Computed values

Crystal, Space group, Theory, Result
Cu6Au, R-3m, r²SCAN, main component V_zz of the EFG tensor at Au -3.47 ×10²¹ V/m²; asymmetry parameter of the electric field gradient at Au 0.00; modulus of the gold nuclear quadrupole coupling e²Qq/h 45.9 MHz; frequency of the uppermost Au NQR line 22.9 MHz
Pt2GaSb, P-6m2, r²SCAN, main component V_zz of the EFG tensor at Pt -18.0 ×10²¹ V/m²; asymmetry parameter of the electric field gradient at Pt 0.00
Pt2CuAu, C2/m, r²SCAN, main component V_zz of the EFG tensor at Pt -4.10 ×10²¹ V/m²; asymmetry parameter of the electric field gradient at Pt 0.11
NaHgAuSe2, Pccm, r2SCAN+rVV10, main component V_zz of the EFG tensor at Hg -11.5 ×10²¹ V/m²; asymmetry parameter of the electric field gradient at Hg 0.22
ZrRh2IrB, P4/mmm, r²SCAN, main component V_zz of the EFG tensor at Ir -18.1 ×10²¹ V/m²; asymmetry parameter of the electric field gradient at Ir 0.00; modulus of the iridium nuclear quadrupole coupling e²Qq/h 358 MHz; frequency of the uppermost Ir NQR line 179 MHz; main component V_zz of the EFG tensor at B -0.28 ×10²¹ V/m²
CaPtCuSi2, I-4m2, r²SCAN, main component V_zz of the EFG tensor at Pt -2.25 ×10²¹ V/m²; asymmetry parameter of the electric field gradient at Pt 0.00
Ir2Al2Si, P-3m1, r²SCAN, main component V_zz of the EFG tensor at Ir -6.15 ×10²¹ V/m²; asymmetry parameter of the electric field gradient at Ir 0.00; modulus of the iridium nuclear quadrupole coupling e²Qq/h 121 MHz; frequency of the uppermost Ir NQR line 60.6 MHz
Y6IrZn5, Cmmm, r²SCAN, main component V_zz of the EFG tensor at Ir 4.04 ×10²¹ V/m²; asymmetry parameter of the electric field gradient at Ir 0.53; modulus of the iridium nuclear quadrupole coupling e²Qq/h 79.6 MHz; frequency of the uppermost Ir NQR line 41.7 MHz